TS2 (Al(OH)$_2$(H$_2$O)-AsH$_2$ + H$_3$PO$_4$, Al–As cleavage, AlAs cluster model, aq.), 3 further explicit waters, etchant at 1 mol/L, a path on which the metal first binds the new group; at this point: 2 H transfers by B3LYP-D4/C-PCM → Al–As distance to the leaving group 2.553 angstrom, imaginary frequency (absolute value) 766 cm-1
distorted cubic TaN(100) without adsorbates, C atom (bonded to 3 H and C; one of 6 alike) of intact adsorbed W(NtBu)2(NMe2)2, adsorption density 0.65 nm⁻² by r2SCAN ΔSCF on r2SCAN+rVV10 geometries (remark: its lab check passed, but had no case like this; the thin slab distorts; the surface is metastable, as it has a lower form; the slab is probably too thin, so it may be 0.4 eV off; at best metastable, as a reacted form is lower; a bond of the surface opens; the hole is probably overscreened in this small cell; a charge-transfer final state, so the main line may lie higher) → C 1s core-level binding energy (CLBE, Fermi-level reference, aligned to one measured peak) 285.95 eV
clean (110) surface of tantalum, surface Ta atom (bonded to 10 Ta, and to Cl and Si of the adsorbate; 0.1 Å above the adsorbate-free surface's top heavy atom) beside reacted Si2Cl6 (split into ClSi (on Ta), 5 × Cl (on Ta) and Si (on Ta)), adsorption density 0.81 nm⁻² by r2SCAN on r2SCAN+rVV10 geometries (remark: other products may be lower) → Q$_{Bader}$ of Ta (ground state) 0.33 e, net Bader charge of the core-ionized tantalum atom, core-hole charge included -0.40 e
cleavage of adsorbed C$_2$H$_2$ into 2 surface-bound CH fragments on the Si-terminated (210) facet of HfSi (unit cell with b < c < a) by harmonic transition-state theory on rev-vdW-DF2 (remark: this method missed its lab check on barriers) → 200 °C forward rate constant, log10(k/s⁻¹) 0.7, 300 °C forward rate constant, log10(k/s⁻¹) 2.9, 400 °C forward rate constant, log10(k/s⁻¹) 4.5, log10 of the reverse rate constant in s⁻¹ at 300 °C, per site at unit coverages 2.0, base-10 logarithm of the reactive sticking coefficient at 300 °C 0.0